Q: What does r2SCAN+rVV10 give for a slab model of the monoclinic ZrO2 (010) surface (P21/c, free-standing, 6 cation layers) (exchange of one O for 2 F on both faces, 2 per face per 27 Å² cell) (remark: not checked against measurements)?
A: The mean bond distance for surface fluorine with 1 nearest-neighbour cation is 1.89 angstrom, the avg. Bader charge of surface F (1-fold cation-coordinated) is -0.66 e, the mean cation–F bond length for 2-coordinate F at the surface is 2.11 angstrom, the average Bader charge of 2-fold coordinated surface F is -0.74 e, the mean cation–O bond length for 3-coordinate O at the surface is 2.10 angstrom and the average Bader charge of 3-fold coordinated surface O is -1.31 e.

Task: estimate the r2SCAN+rVV10 result for a free-standing (011) film of 8 cation layers cut from polar orthorhombic (Pca21) HfO2 (polar axis c, with 1 × (F⁻ added on the positive face and H⁺ added on the negative face) per 37 Å² cell) (remark: not checked against measurements).
Answer: mean bond length of F bound to 1 cation (at the polarization's positive face) 1.90 Å, mean Bader charge of F bound to 1 cation (at the polarization's positive face) -0.69 e, mean bond length of oxygen with 2 cation neighbours on the positively polarised face 1.97 angstrom, average Bader charge of O_2c on the P+ surface -1.25 e, mean bond length of oxygen with 3 cation neighbours on the positively polarised face 2.09 angstrom and average Bader charge of O_3c on the P+ surface -1.29 e